Computed values

formula	symmetry	case	theory	remark	net spin magnetic moment m_s at defect charge +2 [μ_B]
monoclinic hafnium oxide	P21/c, No. 14	(N_O + F_i) complex	HSE	N_O–F_i(+2) can rearrange into a lower defect; the host may rearrange around N_O–F_i(+2); N_O–F_i can rearrange into a lower defect	0